According to r2SCAN ΔSCF on r2SCAN+rVV10 geometries, an I atom (bonded to H, and to 3 Rh of the surface) of intact adsorbed HI on clean (111) surface of rhodium (θ = 1.01 nm⁻²) (remark: not checked against measurements; at best metastable, as a reacted form is lower) has a ΔBE(I 3d5/2) vs. I bonded to H in HI(g) (adsorbate-free surface work function Φ added) of -1.59 eV, an I 3d5/2 BE shift, initial-state part (adsorbate-free surface WF added, reference: I bonded to H in gas-phase HI) of 2.41 eV and an I 3d5/2 BE shift due to final-state effects, referenced to I bound to H in HI vapor (WF of the adsorbate-free surface added to the BE) of -4.00 eV. At the r2SCAN ΔSCF on r2SCAN+rVV10 geometries level, an I atom (in I3Ti; bonded to Ti) of reacted TiI4 (split into I3Ti (on O and Zr) and I (on Zr)) on clean m-ZrO2(-111) (θ = 0.75 nm⁻²) (remark: not checked against measurements; other products may be lower) shows a core-level I 3d5/2 binding-energy shift (relative to I bonded to Ti in gaseous titanium tetraiodide) of -2.24 eV, an initial-state part of the I 3d5/2 shift (relative to I bonded to Ti in gaseous titanium tetraiodide) of -1.26 eV and a final-state (screening) part of the I 3d5/2 shift (relative to I bonded to Ti in gaseous titanium tetraiodide) of -0.98 eV. According to HSE06 ΔSCF on r2SCAN+rVV10 geometries, an I atom (no bond to the surface; accepting 2 H bonds from N) of reacted SiH2I2 (split into H2ISi (on N) and I (with no bond to the surface)) on silicon (100) surface (2×1) whose dimers each carry one hydrogen atom and one NH2 group, with all the groups on the same side of the row (θ = 0.85 nm⁻²) (remark: not checked against measurements; other products may be lower) has a ΔBE(I 3d5/2) vs. I bonded to Si in SiH2I2(g) of -4.28 eV. According to PBEsol ΔSCF on r2SCAN+rVV10 geometries, an I atom (bonded to H, and to Ti of the surface) of intact adsorbed HI on bare TiN(100) (coverage 0.86 per nm²) (remark: not checked against measurements; at best metastable, as a reacted form is lower) has a ΔBE(I 3d5/2) vs. I bonded to H in HI(g) (adsorbate-free surface work function Φ added) of -3.45 eV.